Calculated properties

Formula; Case; Method; Remark; Decimal log of the ratio of uptake rates on oxidized TiN and on HfO2 at 150 °C; Decimal log of the ratio of uptake rates on oxidized TiN and on HfO2 at 250 °C; Decimal log of the ratio of uptake rates on oxidized TiN and on HfO2 at 350 °C
TiN(111) with a full O layer on the sites of the next N layer and one third of the O terminated by H, versus amorphous HfO2 (6.7 OH/nm²); "initial uptake of tetrakis(dimethylamido)hafnium after the inhibitor bis(dimethylamino)dimethylsilane (100 Pa; a layer with a one-molecule gap in each cell wherever it stays), p_precursor = 10 Pa"; transition-state theory on rev-vdW-DF2//r²SCAN+rVV10 (no better than guessing on published processes); "this method missed its lab check on sticking probabilities; first steps on ideal surfaces, not a film's selectivity; one patch of a glass that a learned potential made; this approach missed its lab check on selectivity; uptake on HfO2 may be too high; uptake on oxidised TiN is rough"; 0.0; 0.0; 0.3